HISS predicts that the (100) surface of KLiCu2Cl4 [I222] (12.7 Å film) has a calculated energy gap of 4.75 eV.
LDA predicts that a (100) film of CaCo2Si2 (about 10 Å thick, with Ni for the outermost Co) has a calculated energy gap of 0.00 eV.
When Nb3Au (A15, Pm-3n) is measured, the band gap is 0 eV (a metal, no gap). HSE06 predicts that Nb3Au [P4/mmm] has a calculated energy gap of 0.00 eV.
When V2O5 (Pmmn) is measured, the band gap is 2.34 eV. DD-r2SCANH gives β-V2O5 [P2_1/m, #11] a calculated energy gap of 3.23 eV.
HSE06 predicts that ZrSnPtSe4S2 [Cm, #8] has a calculated energy gap of 1.42 eV.
HSE06 gives the (0001) surface of V2Ru [P-3m1, #164] (13.3 Å thick layer) a calculated energy gap of 0.00 eV.
HSE06 gives the (110) surface of Zr5Ru4Cu [P4/mmm, #123] (6.8 Å thick layer) a calculated energy gap of 0.00 eV.
BEEF-vdW predicts that the (010) surface of Nb3WMo2 [Cm, #8] (4.8 Å thick layer) has a calculated energy gap of 0.00 eV.